With r²SCAN, we obtain for rhombohedral Al₂C₃Ti₅ (space group R3̄m) an electronic density of states near the Fermi level (within about 0.4 eV) of 0.328 states/eV per atom. Calculations on the point defect Oᵢ⁰ in cubic Pd₃Se₄Y (space group Pm3̄n) (vs. pure elements, 32 atoms/cell) with MACE-MPA-0 (machine-learned potential) yield a ΔEf of 1.32 eV. Calculations on the (11-20) surface of In2Ga2BAs5 (space group R3m) (8.0 Å film) with r2SCAN+D3(BJ) yield an E_vac − E_CBM of 4.05 eV. Calculations on tetragonal Ag₂CuNTe₄ (space group P4̄2₁m) with PET-MAD-S 1.6 (machine-learned potential) yield a cell volume per atom of 25.6 A^3/atom. Calculations on a (100)-oriented surface of monoclinic CoCu₅Ni₄ (space group C2/m) (slab thickness = 12.4 Å) with HISS yield a net spin moment of 0.54 μB per atom. Calculations on the point defect Cd_Ti in triclinic MnSe₄TiV (space group P1) (on 1 of 4 sublattice sites) with r2SCAN+rVV10 yield a total magnetization of the cell of 0.000 μ_B and a maximum spin magnetic moment on a single atom of 4.475 μ_B. With optB88-vdW, we obtain for trigonal Ga₆In₁₈SbSe₂₃ (space group P31m) (remark: doubtful) a maximum spin magnetic moment on a single atom of 0.022 μ_B. With PBEsol, we obtain for a neutral Nb vacancy (12-fold site) in Nb4Ru5Ir (space group P-1) (30-atom cell, from the pure elements) a ΔEf of 3.19 eV.